DFT results

Formula	Symmetry	System	Theory	Remark	Result
C<sub>14</sub>H<sub>12</sub>O<sub>8</sub>S<sub>4</sub>	P-1	+1% uniaxial strain along [001], other dimensions held	LDA	-	calculated band gap 0.7 eV
spinel magnesium cobaltite	-	-	HSEsol	-	calculated minimum direct band gap 3.972 eV
MgTi3Ir2NiIn2	Amm2	-	SevenNet-0 (machine-learned potential)	-	modulus of rigidity (Hill average) 19.95 GPa; polycrystalline Young's modulus (Hill) 56.86 GPa; Voigt-Reuss-Hill Poisson ratio ν<sub>VRH</sub> 0.425; longitudinal wave velocity of the polycrystalline aggregate 4.073 km s⁻¹; transverse elastic wave velocity in the polycrystal 1.469 km s⁻¹; Debye temperature from elastic constants 194.1 K
CuNaSe	Cmme	+1% biaxial strain in the (001) plane	PBEsol	-	calculated band gap 1.7 eV
CdNi<sub>3</sub>	I4/mmm	no spin	PBEsol	-	mean density of states in a window of roughly ±0.4 eV centred on E<sub>F</sub> 1.573 states/eV per atom; energy with respect to the ferromagnetically initialized state 10.70 meV per Ni atom
TlGeS<sub>3</sub>	P-31m	-	r2SCAN+D3(BJ)	-	calculated minimum direct band gap 1.164 eV
In<sub>4</sub>Fe	Im-3m	-	PET-OMat-S (machine-learned potential)	-	longitudinal wave velocity of the polycrystalline aggregate 3.858 km s⁻¹; transverse elastic wave velocity in the polycrystal 2.090 km s⁻¹; Debye temperature from elastic constants 242.9 K
Li<sub>2</sub>TeCl<sub>6</sub>	P-31m	P-31m order with 33% unlike pairs	vdW-DF3-opt1	-	enthalpy of formation -1.0 eV atom⁻¹
MoIr3	P63/mmc	-0.5% biaxial strain in the (0001) plane	MACE-MPA-0 (machine-learned potential)	-	energy relative to the unstrained structure 1.868 meV atom⁻¹; mean in-plane stress σ<sub>∥</sub> (positive = tensile) -4.173 GPa
HgBe<sub>3</sub>S<sub>4</sub>	P-43m	-	PBEsol	-	hole effective mass m<sub>h</sub>* harmonically averaged over directions 0.542 m0; modulus of rigidity (Hill average) 39.90 GPa; polycrystalline Young's modulus (Hill) 103.7 GPa; C<sub>11</sub> 125.8 GPa; C<sub>12</sub> 65.95 GPa
Bi<sub>2</sub>AuAgSr<sub>2</sub>	P-4m2	-	r2SCAN+D3(BJ)	-	V/N 30 Å³ per atom
Co<sub>3</sub>Fe<sub>3</sub>Mn<sub>2</sub>	R-3m	-	vdW-DF2	-	mean density of states in a window of roughly ±0.2 eV centred on E<sub>F</sub> 1.631 states/eV per atom; spin polarization P close to the Fermi level -1.00 %; largest on-site spin moment 1.365 Bohr magnetons
Ir<sub>2</sub>MnTa	P4/mmm	spins up-up-down	PBEsol	doubtful	energy relative to the ferromagnetically initialized state 32.12 meV per Mn atom
WTi<sub>3</sub>HfC<sub>5</sub>	R3m	-	r²SCAN	-	mean density of states in a window of roughly ±0.2 eV centred on E<sub>F</sub> 0.216 states/eV per atom
ScLiTe<sub>2</sub>	Pnnm	-	PET-MAD-S 1.6 (machine-learned potential)	-	ΔE vs. P-3m1 order 40.68 meV atom⁻¹
VFeSb<sub>2</sub>O<sub>8</sub>F<sub>2</sub>	P-1	-	WC	-	magnetic moment 0.2 μB/atom